Computed values

| Formula | System | Method | Remark | Result |
|---|---|---|---|---|
| SiICH3(ads) → CH3(ads) + SiI(ads) on Si-terminated t-MoSi2(112) | - | r2SCAN+rVV10//rev-vdW-DF2 | not checked against measurements; the surface itself rearranges | surface reaction energy ΔE, each adsorbate in its own cell -0.20 eV |
| a-SiO2 in the dried state (surface concentration of free OH: 1.4/nm²) with Si sites that are strained and exposed | reaction [C6H5N]H* + MoO2Cl2 → [C6H5N]MoO2Cl* + HCl at a full inhibitor layer of aniline (bound by aniline → C6H6N* + H*; 1.4 per nm²), less one molecule per cell,, 1.45 nm² cell | r2SCAN+rVV10 | one patch of a glass that a learned potential made; the slab has a lower form | qB(reacting N, TS) from Bader charge analysis -1.65 e; qB(reacting H, TS) from Bader charge analysis 0.41 e; qB(reacting Mo, TS) from Bader charge analysis 2.51 e; qB(reacting Cl, TS) from Bader charge analysis -0.53 e |
| In-Ga-O in the amorphous phase (In:Ga at. ratio 3:1) | O atom (bonded to 3 In; to 4 In without the defect; 1.80 Å from the defect) at interstitial H (charge +1; as a hydroxyl; nearest metals In at 2.7 Å, In at 2.8 Å, In at 2.8 Å, In at 3.0 Å and In at 3.0 Å) | LAK on r2SCAN geometries | such values missed their lab check; a learned potential made the glass; includes a lasting rearrangement of the glass | NQCC C_Q for ¹⁷O 4.41 MHz |
| clean GaN(11-20) | reaction In(CH3)3(g) → In(CH3)2* + CH3* (dissociative adsorption; In(CH3)2 goes to the N atom and CH3 to the Ga atom) at two bonded surface atoms (bare Ga and bare N), 1.14 nm² cell | transition-state theory on ωB97M-V//r2SCAN+rVV10 | r2SCAN+rVV10 missed its lab check on barriers; a lower path may exist | log10 of the surface reaction rate constant in s⁻¹, starting from the adsorbed state, at 700 °C 11.5; log10 of the surface reaction rate constant in s⁻¹, starting from the adsorbed state, at 900 °C 11.9; log10 of the surface reaction rate constant in s⁻¹, starting from the adsorbed state, at 1100 °C 12.1 |
| a-In–Ga–Zn–O with cation ratio In:Ga:Zn = 2:2:1 | O atom (bonded to 2 In and 1 Ga; 3.63 Å from the defect) at interstitial H (charge +1; as a hydroxyl; nearest metals Ga at 2.3 Å, Zn at 2.5 Å, Zn at 2.9 Å, In at 3.0 Å and In at 3.1 Å) | r2SCAN meta-GGA | such values missed their lab check; a learned potential made the glass | NQCC C_Q for ¹⁷O 5.14 MHz; EFG asymmetry parameter η 0.40 |
| Mo/o-Hf0.5Zr0.5O2/Mo stack in short circuit ((001)-oriented Pca2_1 film, (110)-oriented metal) | 8 cation planes thick, ordered alloy, at +2% biaxial strain, bcc Mo strained to fit the film, abrupt single-domain model, polarization counted from cubic fluorite, at the interface that the polarization points away from | r2SCAN+rVV10 | not checked against measurements | number of contacts per unit area between film O and electrode Mo atoms 18.2 per nm²; length of the shortest contact between oxygen in the film and molybdenum in the electrode 2.05 Å; average length of interfacial contacts between O atoms of the film and Mo atoms of the electrode 2.19 Å; number of contacts per unit area between film Hf and electrode Mo atoms 12.1 per nm²; length of the shortest contact between hafnium in the film and molybdenum in the electrode 2.92 Å; average length of interfacial contacts between Hf atoms of the film and Mo atoms of the electrode 3.41 Å |
| gaseous PH2(OSiMe3) | name: (trimethylsiloxy)phosphine | PBE0-D3(BJ)//ωB97X-D3(BJ) | not checked against measurements | vertical IP 9.22 eV; ionization energy (adiabatic) 8.16 eV |
| gaseous GeCl3(NEtMe) | name: trichloro(ethylmethylamino)germane | ωB97M-V//ωB97X-D3(BJ) | the ion is at best metastable | ΔE_relax (cation, neutral geometry → cation geometry) -0.60 eV |